DFT results

We ran DFT-HSE06 on a near-interface O vacancy with H incorporated in an amorphous Al₂O₃/bixbyite In₂O₃(001) stack (in bixbyite In₂O₃, 0.0 Å from interface 1) (remark: one site in one model; shallow levels aren't counted; the passivant doesn't stay bonded at the defect; a nearby site is lower; a lower state of another sort isn't counted) and found that its energetically favored charge state for a Fermi energy at the top of the bixbyite In₂O₃ valence band is 3 e and its ground-state defect charge q for εF at the conduction-band minimum of In₂O₃ (bixbyite) is 1 e.